Computed values

1. In₂NCl, 2D sheet: PBE ionization energy 5.57 eV
2. Ba2CdB6O12 [R-3], +4.5% shear strain between [1-100] and [0001]: SevenNet-l3i5 (machine-learned potential) energy relative to the unstrained structure 0.815 meV per atom, shear stress σs 0.457 GPa
3. tetragonal lead hafnium ruthenium oxide Pb₂HfRuO₆ [I4/m], (110) plane strained biaxially by +2.4%, remaining dimensions unchanged: CHGNet 0.3.0 (machine-learned potential) energy relative to the unstrained structure 16.48 meV per atom, mean in-plane stress (negative in compression) 8.180 GPa
4. NaBiS2 [R-3m], -1.5% biaxial strain in the (0001) plane: PET-OMAD-S (machine-learned potential) minimum optical phonon frequency ω_min at the Γ point (imaginary modes negative) 97.05 cm^-1
5. monoclinic Sn₄S₅Se₃ [Cm], Cm chemical order, 46% hetero-pairs: MACE-MPA-0 (machine-learned potential) (remark: doubtful: it includes the strain energy of another functional's geometry) E − E(Cm order, 33% unlike pairs) 4.581 meV per atom
6. cubic silver selenide Ag₂Se [Pn3̄m]: LDA mass density 5.822 g/cc, average distance from each atom to its closest neighbor 2.390 Å, lattice parameter a 5.519 Å, mean Ag-site bond distance (CN = 2) 2.390 Å [lab value: Ag2Se (P212121): density 8 g/cm³]
7. rhombohedral indium gallium aluminum phosphide In₂Ga₂AlP₅ [R3m], (0001) biaxial strain, ε = -1.2%: r²SCAN me* 0.14 m₀
8. cubic iron nitride Fe₄N [Pm3̄m]: PBE magnetic moment per atom 1.99 μB/atom [lab value: saturation moment per atom 1.77 μB (γ′, antiperovskite, 0 K)]
9. rhombohedral ruthenium cobalt silicide Ru₂Co₃Si₁₀ [R3̄m]: PBEsol volume 13.4 Å³ per atom
10. hexagonal strontium titanium nitride SrTiN₂ [P6̄m2]: SevenNet-l3i5 (machine-learned potential) volume 15.7 Å³ per atom
11. rhombohedral Ag-Au-Sn compound Ag₃Au₃Sn₂ [R3m]: PBEsol ΔHf -0.03 eV per atom
12. Ba2ZrTiO6 [P4mm], started as Cm: HSE06 calculated Eg^dir 3.913 eV
13. eta2-AlCu [C2/m], (100) biaxial strain, ε = +0.8%: r²SCAN average DOS within approximately ±0.2 eV of the Fermi level 0.203 states/eV per atom
14. trigonal titanium sulfide TiS₂ [P3̄m1], at the lattice parameters of SnS₂: vdW-DF-C09 arithmetic mean of the Voigt and Reuss shear moduli 16.60 GPa, VRH Young's modulus 32.41 GPa, C11 76.44 GPa, C12 1.48 GPa, C13 -4.14 GPa, C33 6.55 GPa
15. ZrTe2 [P-3m1], +0.75% biaxial strain in the (0001) plane: PBE+D3(BJ) volume 28.7 Å³ per atom
16. MoSSe, 2D sheet, +3% in-plane biaxial strain: Stillinger-Weber (force field) energy relative to the unstrained structure 20.26 meV per atom, mean in-plane 2D stress (positive = tensile) 3.362 N/m